Relaxed structures from a DFT study of the reaction SiH2I2* → SiHI2* + H* on Si-terminated PtSi(011) (axes b < a < c) precovered with 10.1 F per nm²

They can include metastable forms and reference structures, such as a clean host or a free molecule. Learned potentials proposed many of the starting structures, and made any amorphous part.

A slab (F16Pt48Si48), relaxed in rev-vdW-DF2 with the first 48 atoms held:
112
Lattice="13.2958 0 0 -5.9615 11.8844 0 0 0 25" pbc="T T F"
Si 6.135 1.099 6
Si 12.101 1.52 6
Si 1.321 4.07 6
Si 7.286 4.491 6
Si -3.494 7.041 6
Si 2.472 7.462 6
Si 4.988 10.012 6
Si -2.342 10.433 6
Pt 3.877 0.831 6.859
Pt 8.06 2.352 6.859
Pt -0.938 3.802 6.859
Pt 3.245 5.323 6.859
Pt 7.544 6.773 6.859
Pt -1.569 8.294 6.859
Pt 2.729 9.744 6.859
Pt 6.912 11.265 6.859
Pt 10.164 0.376 7.21
Pt 1.167 1.826 7.21
Pt 5.35 3.347 7.21
Pt 9.648 4.797 7.21
Pt 0.535 6.318 7.21
Pt 4.834 7.768 7.21
Pt -4.279 9.289 7.21
Pt 0.019 10.739 7.21
Si 7.906 0.108 8.069
Si 10.422 2.658 8.069
Si 3.091 3.079 8.069
Si 5.607 5.629 8.069
Si -1.723 6.051 8.069
Si 0.793 8.601 8.069
Si 6.758 9.022 8.069
Si -4.021 11.572 8.069
Si 4.608 0.151 9.099
Si 7.124 2.701 9.099
Si -0.206 3.122 9.099
Si 2.31 5.672 9.099
Si 8.275 6.093 9.099
Si -2.505 8.643 9.099
Si 3.461 9.065 9.099
Si 5.977 11.615 9.099
Pt 0.567 0.984 9.958
Pt 4.866 2.433 9.958
Pt 9.049 3.955 9.958
Pt 0.051 5.405 9.958
Pt 4.234 6.926 9.958
Pt 8.533 8.376 9.958
Pt -0.58 9.897 9.958
Pt 3.719 11.347 9.958
Pt 6.94 0.412 10.212
Pt 11.163 2.003 10.241
Pt 2.111 3.44 10.192
Pt -2.664 6.408 10.167
Pt 5.786 9.385 10.186
Pt -3.253 10.863 10.232
Pt 6.348 4.909 10.307
Pt 1.549 7.902 10.405
Si 7.794 10.555 11.041
Si 2.855 1.295 11.068
Si 8.885 1.661 11.069
Si -1.827 4.28 11.11
Si 4.067 4.606 11.09
Si 6.482 7.232 11.097
Si -0.747 7.674 11.094
Si 1.737 10.199 11.2
Si 5.514 1.394 12.141
Si -0.509 1.207 12.207
Si 3.164 7.109 12.284
Si 9.021 7.537 12.276
Si 7.89 4.075 12.416
Si 4.1 10.546 12.444
Pt 9.87 5.34 12.671
Pt 0.055 11.027 12.711
Pt 10.457 0.923 12.833
Pt 5.112 8.43 12.829
Pt 1.453 2.308 12.918
Pt 5.508 3.674 12.973
Pt 0.643 6.535 13.027
Pt 7.751 1.847 13.053
Pt -1.983 7.873 13.076
Pt 6.638 10.814 13.071
Pt 3.521 0.332 13.164
Pt 2.995 4.924 13.152
Pt 7.03 6.283 13.198
Pt -4.042 9.782 13.166
Pt -1.261 3.371 13.277
Pt 2.228 9.224 13.389
Si 1.239 0.162 14.019
Si -1.48 5.675 14.018
Si -1.68 10.066 14.011
Si 0.85 4.295 14.101
Si 7.246 8.589 14.051
Si 4.404 2.154 14.505
Si 5.089 5.622 14.548
Si 10.668 2.169 14.833
Si 1.225 7.735 14.96
F 8.105 0.072 15.326
F 4.542 6.955 15.281
F 5.555 1.531 15.438
Si 2.616 10.422 15.367
F 9.438 2.932 15.513
F 0.952 0.294 15.585
F 3.336 2.674 15.575
F -1.665 5.839 15.601
F 7.34 8.558 15.647
F -1.691 10.121 15.612
F 0.809 4.312 15.704
F 4.178 10.469 15.694
F -0.064 8.153 15.793
F 5.313 4.721 15.864
F 11.383 1.424 16.046
F 2.07 6.894 16.009
F 1.927 9.834 16.68
